Computed values

compound, space group, system, theory, atomic volume [Å³/atom]
Y3InS6, R3, -, WC, 23.9
tetragonal Ga2CS, I-42d, (100)-plane biaxial strain: -3.6%, DFT (LDA), 15.1